DFT results

[r2SCAN+rVV10] polar Pca2₁ ZrO2 with cation-site fractions of 3.12% Si and 3.12% Sn, cell and ions relaxed to zero stress, single Zr30SiSnO64 SQS cell: orientationally averaged static dielectric constant, clamped cell = 26.3, low-frequency dielectric constant along [100], the long axis, at constant strain = 20.6, εb at fixed strain (static) = 28.2, clamped static relative permittivity along the polar axis c = 30.2
[r2SCAN+rVV10 on rev-vdW-DF2 geometries] clean β-Ga2O3 (010) surface, ordered monolayer of the sulfonic acid C12H26O3S (R-SO3H → RSO3* + H*, R = dodecyl, H* on a surface anion) (remark: not checked against measurements; the uncoated surface has a lower, rebuilt form; a small difference, which magnifies errors): energy change per molecule added on taking the packing density from 1.46 to 2.91 per nm² (negative if energy is released) = -3.7 eV, energy change per molecule added on taking the packing density from 2.91 to 4.37 per nm² (negative if energy is released) = -3.6 eV
[ωB97M-V//ωB97X-D3(BJ)] the gas-phase ligand exchange WH2F4 + AlH3 → WH3F3 + AlH2F: Eckart-barrier tunneling enhancement factor at the highest saddle point at 100 °C = 1, Eckart-barrier tunneling enhancement factor at the highest saddle point at 200 °C = 1, Eckart-barrier tunneling enhancement factor at the highest saddle point at 300 °C = 1, Eckart-barrier tunneling enhancement factor at the highest saddle point at 400 °C = 1
[harmonic transition-state theory on RPBE//rev-vdW-DF2] Al(CH3)2Cl* dissociation to Al(CH3)2* and Cl* on the Al/Sc-terminated Al3Sc(111) surface with 10.3 preadsorbed Sc atoms per nm², periodic surface cell of 1.16 square nanometres (remark: the surface itself rearranges; the program warned about an electronic state; an adsorbed state may be short-lived; it may split as it lands; no saddle was found on the path; may be too fast, as any rise to the separated fragments isn't counted): base-10 logarithm of the forward reaction rate constant in s⁻¹ at 200 °C = 13.0, base-10 logarithm of the forward reaction rate constant in s⁻¹ at 300 °C = 13.1, base-10 logarithm of the forward reaction rate constant in s⁻¹ at 400 °C = 13.1
[DFT-r2SCAN] amorphous In-Ga-Zn oxide (In:Ga:Zn = 5:1:6), H atom (neighbours Ga at 1.62 Å (which has 3 O), In at 2.13 Å (3 O); nearest O at 2.74 and 2.82 Å) at an O vacancy holding one H (charge 0; as H on metal; the missing O was bonded to 1 In, 1 Ga and 1 Zn; nearest metals Ga at 2.0 Å, In at 2.1 Å, Zn at 2.5 Å, Zn at 3.3 Å and Zn at 3.7 Å) (remark: not checked against measurements; a learned potential made the glass; it may ionize in a larger cell; this form is never the stable one in HSE06): ¹H isotropic hyperfine coupling constant = 97 MHz, smallest-magnitude eigenvalue of the ¹H hyperfine matrix = 91.0 MHz, principal hyperfine parameter Aii of ¹H (second largest in magnitude) = 94.0 MHz, principal value of A(¹H) with the largest magnitude = 104 MHz
[harmonic transition-state theory on RPBE//rev-vdW-DF2] elementary step CHCHC* → CHC* + CH* over Al/Cu-terminated η2-CuAl(001) with lattice axes ordered b < c < a (remark: the surface itself rearranges; a much lower path may exist): base-10 logarithm of the forward reaction rate constant in s⁻¹ at 200 °C = -4.5, base-10 logarithm of the forward reaction rate constant in s⁻¹ at 300 °C = -1.4, base-10 logarithm of the forward reaction rate constant in s⁻¹ at 400 °C = 0.7, log10 of the reverse rate coefficient in s⁻¹ per surface site at 300 °C, for unit coverages of the reacting species = 0.4
[HSE06 on r2SCAN geometries] cubic AlSb [F-43m], cleavage along the (100) plane, 6.18 Å × 6.18 Å simulation cell, separated along a stepped cut (remark: not checked against measurements; the clean faces are a reconstruction, which may need heat to form; may depend on the slab's thickness): Griffith work of fracture after relaxation (both fracture surfaces together, lowest-energy structure identified by r2SCAN) = 1.699 J/m2
[r2SCAN+rVV10] hydroxylated m-HfO2(001) surface at a bridging OH coverage of 7.6 nm⁻², band of the O-H stretch of hydrogen-bonded OH bonded to two Hf (4 modes per cell), slab model with a cell area of 1.1 nm² (remark: such values missed their lab check in r2SCAN+rVV10): harmonic wavenumber of the lowest mode in the band = 3440 cm-1, highest harmonic frequency in the band = 3445 cm-1
[LAK on r2SCAN geometries] amorphous mixed oxide of indium, gallium and zinc in the atomic proportions 1:1:2, O atom (bonded to 1 Ga and 2 Zn; 2.35 Å from the defect) at an O vacancy holding two H (charge +2; as one H on metal and a hydroxyl; the missing O was bonded to 1 Ga and 2 Zn; nearest metals Ga at 1.9 Å, Zn at 2.0 Å, Zn at 2.5 Å, Ga at 3.3 Å and Zn at 3.4 Å) (remark: such values missed their lab check; a learned potential made the glass): C_Q(¹⁷O) = 4.07 MHz
[LAK on r2SCAN geometries] amorphous indium zinc oxide with an atomic In:Zn ratio of 1:2, H atom (neighbours Zn at 1.78 Å (which has 3 O), In at 1.86 Å (3 O); nearest O at 2.53 and 2.60 Å) at an O vacancy with two H 4.1 and 4.2 Å away (charge 0; as two H on metals; the missing O was bonded to 4 In; the metals nearest to the vacant site are In at 2.3 Å, In at 2.6 Å, In at 2.6 Å, In at 2.8 Å and Zn at 3.0 Å) (remark: such values missed their lab check, which had only other elements; a learned potential made the glass): ²H QCC (C_Q) = 0.045 MHz, EFG tensor asymmetry = 0.77
[collision-limit rate theory on r2SCAN-D4//ωB97X-D3(BJ)] gas-phase protolysis Rh(acac)(cod) + CH3CH(CH3)OH → Rh(CH3CH(CH3)O)(cod) + Hacac, Hacac: acetylacetone (enol), acac: acetylacetonate, cod: 1,5-cyclooctadiene (remark: the same calculation in ωB97M-V missed its lab check on rates; no saddle was found, and the real rate may be far lower): base-10 logarithm of an upper limit to the limiting high-pressure rate constant k∞ in cm³ molecule⁻¹ s⁻¹ at 100 °C = -25.5, base-10 logarithm of an upper limit to the limiting high-pressure rate constant k∞ in cm³ molecule⁻¹ s⁻¹ at 200 °C = -22.0, base-10 logarithm of an upper limit to the limiting high-pressure rate constant k∞ in cm³ molecule⁻¹ s⁻¹ at 300 °C = -19.7, base-10 logarithm of an upper limit to the limiting high-pressure rate constant k∞ in cm³ molecule⁻¹ s⁻¹ at 400 °C = -18.1
[PBE0-D3(BJ)/SMD//B3LYP-D4] aqueous-phase Si–O bond cleavage by H2O, aided by H3PO4, in the SiO_xN_y model cluster Si(NH2)(OH)2-OSiH3, 3 extra explicit H2O, [etchant] = 1 M, associative pathway (remark: this method missed its lab check; the change with temperature is unreliable; probably overstates the barrier, as another protonated group would leave first; rough, as its top isn't a saddle): per-bond log10 TST rate (rate in s⁻¹) for 1 M etchant at T = 80 °C = 4.8, per-bond log10 TST rate (rate in s⁻¹) for 1 M etchant at T = 160 °C = 5.9